Compound; System; Functional; Remark; Result
α-cristobalite SiO2(101) with a single-silanol density of 4.9 nm⁻²; reaction O-H* + SiCl4 + NH3 → O-SiCl3* + NH3·HCl (first ligand exchange), 1.63 nm² cell; HSE06-D3(BJ)//r2SCAN+rVV10; not checked against measurements; "co-adsorption energy of both molecules before reaction (negative if bound) -1.27 eV; reaction energy (from the separated reactants to the adsorbed products, before desorption) -2.22 eV"
Si3N4 (amorphous, surface NH2: 4.3 nm⁻², surface NH: 4.3 nm⁻²); "etch step (*N)SiF3 + HF(g) + H2O(g) → *NH + H2O(g) + SiF4(g) (HF breaking the last Si-N back bond, with H2O as the proton's relay; once the site has reacted with 2 HF), at the Si that starts bonded to F at 1.58, F at 1.58, F at 1.58 and N at 1.67 Å, whose 1.67 Å bond breaks, 1.16 nm² cell"; r2SCAN+rVV10; "not checked against measurements; a proton is already shared or passed in the adsorbed state; one patch of a glass that a learned potential made; one site of one small amorphous model; the surface is metastable, as it has a lower form"; co-adsorption energy of both molecules before reaction (negative if bound) -1.45 eV
Ge(111) surface with each topmost Ge atom bonded to one H atom; etch step (*Ge)GeH2Cl + HF(g) + H2O(g) → *GeH + GeH2ClF(g) + H2O(g) (HF breaking the last Ge-Ge back bond, with H2O as the proton's relay), 1.25 nm² cell; rev-vdW-DF2//r2SCAN+rVV10; not checked against measurements; "co-adsorption energy of both molecules before reaction (negative if bound) -0.78 eV; reaction energy (from the separated reactants to the separated products) 0.15 eV; reaction energy (from the separated reactants to the adsorbed products, before desorption) -0.34 eV; desorption energy of both gaseous products 0.49 eV"